DFT results

r2SCAN meta-GGA gives Pu4MnFe3Si4 (space group P-42m) a magnetization M of 2.62 Bohr magnetons per atom.
r2SCAN meta-GGA predicts that FeRuIrGe (space group F-43m) has a magnetization M of 1.15 Bohr magnetons per atom.
r2SCAN meta-GGA predicts that Th2Pt2Sn (space group P4/mbm) has a magnetization M of 0.00 Bohr magnetons per atom.
r2SCAN meta-GGA gives KMg12O10F5 (space group P4/mmm) a magnetization M of 0.00 Bohr magnetons per atom.